amorphous In-Ga-Zn oxide (In:Ga:Zn = 3:1:1), In atom (bonded to 6 O; 3.12 Å from the defect) at interstitial H (charge +1; as a hydroxyl; nearest metals In at 2.5 Å, Zn at 2.6 Å, In at 2.8 Å, In at 2.8 Å and Zn at 2.8 Å)
functional: LAK on r2SCAN geometries
remark: such values missed their lab check, which had only other elements; a learned potential made the glass; includes a lasting rearrangement of the glass
¹¹⁵In nuclear quadrupole coupling constant (C_Q): -115 MHz

low-density amorphous structure of InGaZnO4 at 5.53 grams per cubic centimetre, H atom (neighbours Ga at 1.67 Å (which has 3 O), Zn at 1.77 Å (3 O); nearest O at 2.67 and 2.74 Å) at an O vacancy holding two H (charge +2; as one H on metal and a hydroxyl; the missing O was bonded to 2 In, 1 Ga and 1 Zn; nearest metals Ga at 1.7 Å, Zn at 2.0 Å, In at 2.6 Å, In at 2.9 Å and Ga at 3.1 Å)
functional: DFT (r2SCAN)
remark: such values missed their lab check, which had only other elements; a learned potential made the glass
electric quadrupole coupling constant C_Q of the ²H nucleus: 0.074 MHz
asymmetry ηQ of the quadrupole coupling tensor: 0.08

hydrogenated amorphous silicon carbonitride (a-SiCN:H, 21 at.% H, Si46N32C26H28 cell), reaction Si-C + H2O → Si-OH + H-C of one molecule with one Si-C bond, at one 1.91 Å bond picked for a low product, with the attacked Si bonded to 2 N and 2 C, and the leaving C to 1 H and 3 Si at angles of 84°, 114° and 122° to the bond
functional: r2SCAN on r2SCAN+rVV10 geometries
remark: barely checked against measurements; the glass is a bond-switching model; this glass's gap and easiest reactions may be those of defects; probably about 0.2 eV too low, to judge by coupled cluster on molecules
barrier height ΔE‡ relative to the infinitely separated molecule and glass: 1.15 eV
activation barrier ΔE‡ referenced to the molecule's most stable precursor state at the bond: 1.64 eV

cleavage of hydrogen from surface-bound CH3OH, with CH2OH and H both staying adsorbed, on θ-CuAl2(001) terminated by aluminum
functional: rev-vdW-DF2
remark: not checked against measurements
ΔrE for separately adsorbed species: 0.31 eV

In-Ga-Zn oxide (amorphous, 4:2:3 metal atomic ratio), O atom (bonded to 1 In and 2 Ga at 1.88 to 2.11 Å), defect-free, quenched sample 5
functional: DFT (r2SCAN)
remark: such values missed their lab check; a learned potential made the glass
¹⁷O quadrupolar coupling constant C_Q: 4.56 MHz
asymmetry ηQ of the quadrupole coupling tensor: 0.66

Si(100)(2×1) with 0.5 ML OH and 0.5 ML H paired on each dimer, with OH confined to one side of the row, C atom (in C12H33HfN4; bonded to 3 H and C; C-C 1.51 Å) of reacted Hf(NEtMe)4 (turned into C12H33HfN4 (with H from the slab, on O)), coverage 0.42 per nm²
functional: HSE06 ΔSCF on r2SCAN+rVV10 geometries
remark: not checked against measurements; other products may be lower
C 1s binding energy shift relative to C bonded to 3 H and one C in gas-phase Hf(NEtMe)4: -0.35 eV

gaseous Zr(MeCp)⁻, triplet, anion of: (methylcyclopentadienyl)zirconium
functional: ωB97M-V//ωB97X-D3(BJ)
remark: spin-contaminated
electronic energy difference E(quintet) − E(triplet): 0.40 eV

gas-phase reaction Hacac → CH3C(O)CHCCH2 + H2O, Hacac: acetylacetone (enol)
functional: ωB97M(2)//PBE0-D3(BJ)
remark: not checked against measurements
enthalpy change for the reaction at 298 K: 172.2 kJ/mol

the gas-phase dissociative ionization e⁻ + SnH3(SiH3) → SnH3⁺ + SiH3 + 2 e⁻
functional: ωB97M-V//ωB97X-D3(BJ)
remark: not checked against measurements
thermodynamic threshold energy at 0 K: 10.41 eV

clean Mo(110) surface, inhibitor layer of trimethylamine (bound by NMe3 → C3H8N* + ½ H2), 1.54 nm² cell
functional: r2SCAN+rVV10
remark: this method missed its lab check on layers' densities and losses; its electronic state is in doubt
reaction energy per newly adsorbed molecule as the surface density rises from 0 to 0.7 molecules/nm²: -1.44 eV
reaction energy per newly adsorbed molecule as the surface density rises from 0.7 to 1.3 molecules/nm²: -1.21 eV
reaction energy per newly adsorbed molecule as the surface density rises from 1.3 to 2 molecules/nm²: -0.97 eV
reaction energy per newly adsorbed molecule as the surface density rises from 2 to 2.6 molecules/nm²: -0.97 eV
reaction energy per newly adsorbed molecule as the surface density rises from 2.6 to 3.3 molecules/nm²: -0.69 eV
reaction energy per newly adsorbed molecule as the surface density rises from 3.3 to 3.9 molecules/nm²: -0.06 eV

diamond (C), Pt on a lattice site
functional: r2SCAN with HSE06 band edges
remark: spin-orbit coupling matters here, and is left out; less sure for a partly filled d or f shell; the host's gap may be too narrow
donor level (1+/0) above Ev: 2.64 eV
donor level (1+/0) below Ec: 2.66 eV

HCl adsorbed on fluorinated α-Al2O3(1-102) with 8.2 terminal F and 8.2 bridging F per nm², coverage 0.82 per nm², intact
functional: r2SCAN+rVV10
remark: not checked against measurements; the surface is metastable, as it has a lower form
binding energy to the surface (negative if bound): -0.25 eV